Q: What does PBE0-D3(BJ) on r²SCAN+rVV10 geometries give for the reaction Ta-O + H2O → Ta-OH + H-O of one molecule with one Ta-O bond in amorphous Ta2O5 (at one 1.85 Å bond picked for a low transition state, with the attacked Ta bonded to 5 O, and the leaving O to 2 Ta at an angle of 134° to the bond) (remark: barely checked against measurements; a learned potential made the glass; other bonds change too; probably about 0.2 eV too low, to judge by coupled cluster on molecules; the search is unsure in glasses with a metal; the attacked bond doesn't fully break; a higher saddle may lie on the way)?
A: The ΔE‡ (relative to the separated gas molecule and glass) is -0.13 eV and the Ea (from the molecule's lowest state next to the bond) is 0.74 eV.

Q: What does r²SCAN+rVV10 give for a freestanding HfO2 membrane with (112) faces and 8 cation layers, derived from the tetragonal P42/nmc polymorph (indexed with a = 3.6 Å, b = 3.6 Å, c = 5.2 Å, coverage of 1 HF per 36 Å² on each surface) (remark: not checked against measurements; it may have no barrier to the lower form; only metastable)?
A: The cation Bader charge averaged over cation layer 1 on both sides (layer 1 = outermost) is 2.64 e, the cation Bader charge averaged over cation layer 2 on both sides (layer 1 = outermost) is 2.64 e, the cation Bader charge averaged over cation layer 3 on both sides (layer 1 = outermost) is 2.68 e and the cation Bader charge averaged over cation layer 4 on both sides (layer 1 = outermost) is 2.67 e.

Q: What does scalar-relativistic r²SCAN give for an isolated pair of neutral Cr and Mn atoms (lowest electronic state found, positive if the Mn end is positive)?
A: The dipole moment at a separation of 1.1 Å is -0.37 D, the dipole moment at a separation of 1.2 Å is -0.45 D, the dipole moment at a separation of 1.3 Å is -0.44 D, the dipole moment at a separation of 1.4 Å is -0.42 D, the dipole moment at a separation of 1.5 Å is -0.43 D and the dipole moment at a separation of 1.6 Å is -0.49 D.

Q: What does transition-state theory on r²SCAN+rVV10 give for the reaction [C2H3O2]* + Mo(cht)(CO)3 → [C2H3O2]Mo(cht)(CO)2* + CO (Mo(cht)(CO)3 = tricarbonyl(cycloheptatriene)molybdenum) at a full inhibitor layer of acetic acid (bound by AcOH + NH2* → C2H3O2* + NH3; 4.3 per nm²) on amorphous Si3N4 surface with 4.3 NH2 nm⁻² and 4.3 NH nm⁻² (supercell area 1.16 nm², p_gas = 10 Pa) (remark: not checked against measurements; its edge-sharing tetrahedra may be unusually reactive; one patch of a glass that a learned potential made; the slab has a lower form; with estimated vibrations)?
A: The Arrhenius desorption energy E_des of the gaseous product, T = 250 °C is 0.17 eV, the base-10 logarithm of the Arrhenius A factor for release of the gaseous product from the surface, in s⁻¹, at 250 °C is 14.6 and the log10 of the rate coefficient for desorption of the gaseous product in s⁻¹ at 250 °C is 13.0.

Task: estimate the optB88-vdW//rev-vdW-DF2 result for the elementary step C2H6* → C2H5* + H* on the Si-terminated (210) surface of TiSi (cell with b < c < a) (remark: not checked against measurements).
Answer: ΔE of reaction with adsorbates at infinite separation 0.51 eV

Q: What does PBEsol + Landauer transport give for Sc at the (10-11)[1-210] symmetric tilt grain boundary in hcp Ru (substituting for Ru, 7.6 solute atoms per nm²) (remark: the same calculation in r2SCAN missed its lab check on pure metals' clean boundaries; may not be converged)?
A: The ΔγGB (specific resistance change from the clean GB) is 0.679 fΩ m², the RA is 0.963 fΩ m², the mean reflection coefficient for electrons is 60.9 % and the Landauer conductance per unit cross-sectional area is 0.6323 ×10¹⁵ S/m².

Task: estimate the DD-r²SCAN result for F on C's site in C [Fd-3m] (net spin 1 μB at charge +2 and 0 μB at charge +1) (remark: may be a broken-symmetry spin state).
Answer: (2+/+) level relative to the valence band maximum 0.20 eV and (2+/+) level's depth below the conduction band minimum 5.38 eV

Task: estimate the r²SCAN ΔSCF on r²SCAN+rVV10 geometries result for an N atom (in C8H23HfN4; bonded to H, N and Hf; accepting an H bond from O) of the adsorbed product of the step O-Hf(NEtMe)3* + Me2NNH2 → O-Hf(NEtMe)2(NHNMe2)* + HNEtMe (earlier: Hf(NEtMe)4 binds at O-H and loses NEtMe as HNEtMe) on silanol-terminated SiO2 (α-cristobalite, (101) face) with 4.9 single ≡Si–OH sites per nm² (θ = 0.61 nm⁻²) (remark: not checked against measurements; the product may have lower forms).
Answer: core-level N 1s binding-energy shift (relative to N bonded to 2 H and N in gaseous Me2NNH2) -1.84 eV, initial-state part of the N 1s shift (relative to N bonded to 2 H and N in gaseous Me2NNH2) 0.04 eV and final-state (screening) part of the N 1s shift (relative to N bonded to 2 H and N in gaseous Me2NNH2) -1.88 eV

Q: What does r2SCAN meta-GGA give for an In dopant on a B site (In_B) in cubic BAs [#216] (electrically neutral)?
A: The diagonal element of the isotropic on-site force-constant matrix of In is 17.9 eV/Å².

Task: estimate the RPBE-D3//r²SCAN+rVV10 result for the RuO4 adsorption complex on OH-covered amorphous Al2O3, with 7.2 OH groups/nm² (adsorbed without dissociation, 0.90/nm²) (remark: not checked against measurements; one small patch, and a learned potential made the glass; the surface is metastable, as it has a lower form).
Answer: E_slab+ads − E_slab − E_ads,free -0.76 eV

Q: What does CCSD(T)//ωB97X-D3(BJ) give for the gas-phase dissociative electron attachment e⁻ + nPrCHO → CH2CH2CHO⁻ + CH3 (parent molecule: butanal) (remark: not checked against measurements)?
A: The thermochemical threshold Eth(0 K) is 3.10 eV.

Task: estimate the r²SCAN on HSE06 geometries result for a Mn dopant on a Zn site (Mn_Zn) in wurtzite ZnO (charge +1, spin 2, about Cs symmetry, nucleus: Zn with 4 O at 1.95 to 2.02 Å, 3.26 Å from the atom with the most spin, mean of 2 alike) (remark: the isotropic part lacks core polarization).
Answer: ⁶⁷Zn isotropic hyperfine interaction A_iso 2.50 MHz and Zn-67 anisotropic HFCC A_dip (A∥ = A_iso + 2A_dip) 0.21 MHz

Task: estimate the r2SCAN meta-GGA result for an O atom (bonded to 2 In and 1 Ga; 2.79 Å from the defect) at an O vacancy holding one H (charge +1; as H on metal; the missing O was bonded to 2 In, 1 Ga and 1 Zn; nearest metals In at 2.1 Å, Zn at 2.2 Å, In at 2.2 Å, Ga at 2.5 Å and Zn at 3.0 Å) in amorphous oxide with a metal composition of In:Ga:Zn = 2:1:1 (remark: such values missed their lab check; a learned potential made the glass).
Answer: ¹⁷O NMR quadrupolar coupling parameter C_Q 4.16 MHz and electric-field-gradient (EFG) asymmetry η 0.35

Task: estimate the DFT-LDA result for wurtzite ZnO co-doped with Li (4.17% of cation sites) and Sc (4.17% of cation sites) (zero pressure, one Zn44Li2Sc2O48 SQS) (remark: not checked against measurements).
Answer: a-axis lattice parameter 3.195 angstrom and c 5.139 angstrom

Task: estimate the HSE06 hybrid DFT result for Re at a substitutional site (Re_Si) in diamond cubic Si [#227] (charge 0, spin 1/2, about D2d symmetry, nucleus: Re with 4 Si at 2.37 Å, part of the defect and with the most spin) (remark: transition-metal guests' couplings missed their lab check; a mean over unlike nuclei or directions; the orbital term is left out, and may be large).
Answer: principal value of A(¹⁸⁷Re) closest to zero -51.9 MHz, ¹⁸⁷Re A-tensor principal component (second largest in magnitude) 92.8 MHz, ¹⁸⁷Re HFC tensor eigenvalue with the largest absolute value 92.8 MHz and core-polarization part of the isotropic ¹⁸⁷Re hyperfine coupling -1286 MHz

Task: estimate the DFT (PBEsol) result for Bi on Si's site next to a vacancy of Si in 4H-SiC [P63mc] (in the lowest form on its migration path) (remark: a rival form or path lies close; not checked against measurements).
Answer: charge-state -2 relaxation volume, Fermi level pinned to the valence band edge 4.6 Å³ and V_rel (q = -2, EF = CBM) 4.3 Å³

Task: estimate the r²SCAN with half a core hole result for an O atom (of a hydroxyl; neighbours Zn at 2.08 Å (which has 5 O), Zn at 2.11 Å (4 O), In at 2.19 Å (5 O); H at 0.975 Å; 0.98 Å from the defect) at interstitial H (charge +1; as a hydroxyl; nearest metals Zn at 2.5 Å, Zn at 2.5 Å, In at 2.7 Å, Ga at 3.0 Å and Ga at 3.0 Å) in melt-quenched amorphous InGaZnO4 (quench rate 270 K/ps) (1 eV broadening, energies calibrated against the measured ZnO peak) (remark: not checked against measurements; a learned potential made the glass).
Answer: O K-edge XAS peak cross-section (1st of 3 peaks) 1.13 Mb, peak absorption cross section at the oxygen K edge (2nd peak out of 3) 1.41 Mb and O K-edge XAS peak height (absolute cross section, 3rd of 3 peaks) 0.86 Mb

Q: What does RPBE give for substitutional Ti on the Sc site at the Σ5 (210)[001] symmetric tilt grain boundary in L1₂-ordered Al3Sc (areal solute density 1/1.12 nm⁻²) (remark: not checked against measurements)?
A: The min E_seg vs. substitutional solute in bulk Al3Sc (E_seg < 0: segregation favored) is -0.05 eV.

Q: What does RPBE-D3//r²SCAN+rVV10 give for pyridine adsorbed on a free monolayer of WS2 (coverage 0.72 per nm², intact) (remark: not checked against measurements)?
A: The E_slab+ads − E_slab − E_ads,free is -0.52 eV.

Task: estimate the scalar-relativistic MP2 result for an isolated system of one neutral carbon atom and one neutral nickel atom (lowest-energy state found, with respect to the isolated atoms) (remark: not checked against measurements; far from CCSD(T), as second order isn't enough).
Answer: interatomic potential energy U(r) at r = 1 Å 12.77 eV, interatomic potential energy U(r) at r = 1.1 Å 4.043 eV, interatomic potential energy U(r) at r = 1.2 Å -1.667 eV, interatomic potential energy U(r) at r = 1.3 Å -5.215 eV and interatomic potential energy U(r) at r = 1.4 Å -7.128 eV

Q: What does r²SCAN-D4//ωB97X-D3(BJ) give for gaseous CoMe(CO) (name: carbonyl(methyl)cobalt) (remark: not checked against measurements; the double hybrid and the other functionals disagree)?
A: The AEA is 1.38 eV and the anion vertical detachment energy is 1.46 eV.

Task: estimate the r²SCAN + Landauer transport result for W substituting for Si at the (011) twin boundary in C54 TiSi2 (3.53 solute atoms per nm², with a the shortest axis and c the longest) (remark: this method missed its lab check on pure metals' clean boundaries; may not be converged).
Answer: ΔγGB (specific resistance change from the clean GB) 0.829 fΩ m², RA 1.66 fΩ m², mean reflection coefficient for electrons 50.3 % and Landauer conductance per unit cross-sectional area 0.3039 ×10¹⁵ S/m²

Task: estimate the r2SCAN meta-GGA result for O interstitial migration in Mo3Al [#223] (highest-energy TS for 3D migration, O coordination: 4 Mo + 1 Al).
Answer: shortest oxygen-molybdenum distance 1.93 angstrom, shortest oxygen-aluminum distance 2.08 angstrom, O offset from the nearest ideal Mo position 1.58 angstrom and jump length λ of the oxygen atom 1.27 angstrom

Task: estimate the rev-vdW-DF2 result for cyclo[CH2CHCHCHCHCH]* → C6H6* + H* on W(110).
Answer: C-H bond length in the transition state (breaking bond) 1.42 angstrom, imaginary frequency of the transition state (magnitude, rigid slab) 839 cm⁻¹, q_ads(TS), net Bader charge -1.14 e and ΔZPE‡ (forward) -0.10 eV